Calculations on a neutral cerium vacancy in rock-salt cerium monoxide (32-atom host supercell) with r2SCAN+D3(BJ)+SOC yield a N(E) within ~0.4 eV of EF of 1.868 states/eV per atom. Calculations on a neutral germanium vacancy (site 2 of 3) in Ba2MgAl3Ge4 [P-4m2] (30-atom host supercell) with DFT-LDA yield a N(E) within ~0.4 eV of EF of 0.297 states/eV per atom. With r2SCAN+rVV10, we obtain for TaSnSe2 [P63/mmc] (remark: doubtful) a N(E) within ~0.4 eV of EF of 0.383 states/eV per atom. With HSE06 hybrid DFT, we obtain for a substitutional gallium impurity at the aluminum site (next to 5 Al) in BaRhAl6 [P4/mmm] (1/24 substitution) a N(E) within ~0.4 eV of EF of 0.305 states/eV per atom.